Calculated properties

Calculations on the reaction O-Sn(NMe2)3* + H → O-Sn(NMe2)2* + HNMe2 (ligand's removal by a hydrogen atom; following O-H* + Sn(NMe2)4 → O-Sn(NMe2)3* + HNMe2; the grafted Sn is bonded to one O of the surface) on α-cristobalite SiO2(101) surface with a single-silanol density of 4.9 nm⁻² (1.63 nm² slab cell) with HSE06-D3(BJ)//r2SCAN+rVV10 with a CCSD(T) cluster correction (remark: not checked against measurements; a barrierless path may exist; a lower path may exist; the surface has already gained unpaired spins) yield an activation barrier (from the adsorbed state) of 0.83 eV and an overall barrier (largest rise from any state to a later one, desorption included) of 0.93 eV.